compound	case	method	three-dimensional diffusion barrier [eV]
Si	diffusion of interstitial Li, q = +1	HSE06 hybrid DFT	0.64